Calculated properties

clean W(110) surface versus an a-SiO2 surface with 4.1 OH groups per nm², initial uptake of tetrakis(ethylmethylamido)hafnium after the inhibitor aniline (100 Pa; a full layer wherever it stays), precursor at 10 Pa; transition-state theory on rev-vdW-DF2//r2SCAN+rVV10 (no better than guessing on published processes) (remark: this method missed its lab check on sticking probabilities; first steps on ideal surfaces, not a film's selectivity; one patch of a glass that a learned potential made; the slab has a lower form; this approach missed its lab check on selectivity; uptake on SiO2 may be too high; uptake on W(110) is rough); log10 of the uptake rate on W(110) over that on SiO2 (150 °C): -4.4; log10 of the uptake rate on W(110) over that on SiO2 (250 °C): -5.7; log10 of the uptake rate on W(110) over that on SiO2 (350 °C): -6.6